α-cristobalite SiO$_2$(101) with 4.9 Q³ silanols per nm², reaction O-H* + RuCp2 → O-Ru(C5H5)* + CpH (RuCp2 = bis(cyclopentadienyl)ruthenium), slab cell with a surface area of 1.63 nm²; ωB97M-V//r2SCAN+rVV10 (remark: not checked against measurements); energy of the adsorbed products relative to the separated reactants 0.61 eV; E(separated products) − E(separated reactants) 2.25 eV; desorption energy of the gaseous by-product 1.64 eV
dimerized Ge(100)-(2×1) surface saturated with one H atom per dimer atom, reaction Ge-H* + MoO2Cl2 → Ge-(MoO2Cl2·H)*, slab cell with a surface area of 1.28 nm²; HSE06-D3(BJ)//r2SCAN+rVV10 (remark: not checked against measurements); energy of the adsorbed products relative to the separated reactants -0.45 eV